First-principles data

At the r2SCAN (VASP) level, Y substituting for B at the (111) coherent twin boundary in BAs (F-43m) (rotation-type twin, total supercell charge 0) shows a relaxation volume (far from the fault) of 25.3 Å³. At the r2SCAN+rVV10 level, antipolar orthorhombic Pbca HfO2 with cation fractions of 6.25% yttrium and 6.25% niobium (coherent with the (001) plane of the polar phase at -2% biaxial strain, in its own most stable orientation, one SQS supercell (Hf28Y2Nb2O64)) shows an effective coordination number of O of 3.4 and a mean bond length of O of 2.130 Å. At the r2SCAN+rVV10 level, the ligand transfer F* + SiCl3(CH3) → Cl* + SiFCl2(CH3), which hands Cl to a top Al atom (originally bonded to 4 F and 2 O) on AlOF in amorphous form (surface unit cell of 1.39 nm²) (remark: this method missed its lab check on barriers; one site of one small amorphous model; the barrier may be largely the molecule's release from another site; the starting site has a lower form) shows an activation barrier (from the adsorbed state) of 1.11 eV, a transition-state energy (relative to the separated reactants) of 0.43 eV, a reverse barrier (from the adsorbed products) of 1.45 eV and an overall barrier (largest rise from any state to a later one, desorption included) of 1.11 eV. At the binary-encounter-Bethe (BEB) theory on G0W0 levels//ωB97X-D3(BJ) level, gaseous SnMe2(iPr) (name: isopropyldimethyltin) (remark: this method missed its lab check) shows a peak total electron-impact ionization cross section of 20.5 Å². At the r2SCAN level, an In atom (bonded to 5 O; 3.53 Å from the defect) at an O vacancy (charge +2; the missing O was bonded to 3 In and 1 Zn; nearest metals In at 2.5 Å, In at 2.6 Å, Zn at 2.7 Å, In at 2.9 Å and In at 3.4 Å) in amorphous phase of In-Ga-Zn-O with 3:1:1 cation stoichiometry (remark: not checked against measurements; a learned potential made the glass; without the cell's charged background, about 0.2 eV higher per unit of positive charge; with the core hole its sign may differ) shows an initial-state In 1s binding-energy shift (relative to its element's mean in the defect-free film) of 0.29 eV and an initial-state In 1s binding-energy shift (relative to the same atom without the defect) of 0.35 eV. According to r2SCAN on r2SCAN+rVV10 geometries, a Cl atom (in Cl3Si; bonded to Si; one of 3 alike) of reacted SiCl4 (split into Cl3Si (on As) and Cl (on Ga)) on clean In0.5Ga0.5As(110) slab (surface concentration Γ = 0.69 nm⁻²) (remark: the alloy is an ordered stand-in; other products may be lower) has a Bader charge of Cl (ground state) of -0.75 e, a Bader charge of Cl (with the core hole, counting its charge) of -0.03 e, an adsorbate's gain of Bader electrons with the core hole (which overstates the charge transfer) of 0.40 and a range of the initial-state Cl 2p3/2 shifts over the like atoms (highest less lowest) of 0.42 eV. According to r2SCAN, interstitial Cu atom at a perfect basal ⟨a⟩ screw dislocation in GaN (P63mc) (Burgers vector 1/3⟨11-20⟩, line along ⟨11-20⟩, core structure: shuffle set, in the middle of a six-membered ring, one defect per 12.7 Å of line) (remark: this method missed its lab check in Si; the core shifts or is rebuilt, so it depends on the defects' spacing) has a binding energy to the dislocation (positive if they attract, Fermi level 0.16 eV above the valence band) of 2.12 eV and a binding energy to the dislocation (positive if they attract, Fermi level 2.15 eV above the valence band) of 2.11 eV. According to HSE06, a substitutional antimony impurity at the zirconium site (Sb_Zr) in monoclinic ZrO2 (N↑ − N↓ equivalent to 0 μB at q = +1 and 1 μB at q = 0) (remark: one charge is never the lowest (negative U)) has a transition level above valence band (+1/0) of 3.54 eV and a transition level below conduction band (+1/0) of 1.75 eV. At the ωB97M-V/SMD//B3LYP-D4 level, the fifth intermediate in the aqueous cleavage of the Si-O bond of SiF3-OAl(OH)3⁻ (a cluster model of a silicate of Al) by OH⁻ (3 further explicit waters, etchant at 1 mol/L, associative path; at this point: adduct) (remark: continuum solvation is poor at so high a charge) shows a Si-O Wiberg bond order (bond to the leaving group) of 0.38, an intrinsic atomic orbital charge on the central Si of 1.94 e and an intrinsic atomic orbital charge on the leaving O of -0.86 e. At the PBEsol on HSE06 geometries level, a carbon–zinc defect pair (C_O–Zn_Al) in corundum (Al2O3) (charge 0, spin 1/2, about C1 symmetry, nucleus: Al with 5 O at 1.87 to 1.98 Å and 1 C at 1.94 Å, 1.94 Å from the atom with the most spin) (remark: this charge is never the stable one) shows a quadrupole coupling eQVzz/h of ²⁷Al of -12.0 MHz and a net spin on the atom (in its Voronoi cell) of 0.001 electrons. According to LAK on r2SCAN geometries, a Ga atom (bonded to 4 O; 3.75 Å from the defect) at an O vacancy (charge 0; the missing O was bonded to 3 Ga; nearest metals Ga at 1.5 Å, Ga at 2.0 Å, Ga at 2.1 Å, In at 3.5 Å and Ga at 3.7 Å) in amorphous In-Ga oxide (In:Ga = 1:5) (remark: such values missed their lab check; a learned potential made the glass) has a quadrupole coupling C_Q of ⁷¹Ga of 25.1 MHz. At the r2SCAN+rVV10 level, the reaction O-SiH2(NMe2)* + NH3 → O-SiH2(NH2)* + HNMe2 (co-reactant's ligand exchange; following O-H* + SiH2(NMe2)2 → O-SiH2(NMe2)* + HNMe2; the grafted Si is bonded to one O of the surface) on α-cristobalite SiO2(101) with 4.9 single silanols per nm² (1.63 nm² cell) (remark: this method missed its lab check on barriers; a higher saddle may lie on the way) shows an activation barrier (from the adsorbed state) of 0.69 eV, a transition-state energy (relative to the separated reactants) of 0.04 eV, a reverse barrier (from the adsorbed products) of 0.39 eV and an overall barrier (largest rise from any state to a later one, desorption included) of 0.77 eV.